At the transition-state theory on optB88-vdW//r2SCAN+rVV10 level, HfCl4 adsorbed on a full inhibitor layer of trimethoxy(propyl)silane (bound by Si(nPr)(OMe)3 → SiC6H15O3* + ½ H2; 1.9 per nm²), less one molecule per cell, on bare Ru(0001) surface (supercell area of 1.57 nm²) (remark: not checked against measurements; with estimated vibrations) shows a molecular desorption activation energy from the local Arrhenius slope at 250 °C of 2.77 eV, a lg(k_des/s⁻¹), molecular desorption, T = 150 °C of -15.5, a lg(k_des/s⁻¹), molecular desorption, T = 250 °C of -9.1 and a lg(k_des/s⁻¹), molecular desorption, T = 350 °C of -4.8.

According to r2SCAN on r2SCAN+rVV10 geometries, a C atom (in C5MoO5; bonded to O and Mo; C-O 1.15 Å, C-Mo 1.97 Å) of the adsorbed product of the step Mo(CO)6 → Mo(CO)5* + CO on Si3N4(0001) (β phase, NH2: 6.0 nm⁻², NH: 6.0 nm⁻²) (θ = 0.67 nm⁻²) (remark: the product may have lower forms) has a net Bader charge of the carbon atom in the ground state of 0.84 e, a Bader charge of C with the core hole (hole charge included) of 0.26 e and an increase in the adsorbate's Bader electron population with the core hole (an overestimate of the charge transfer) of 0.13.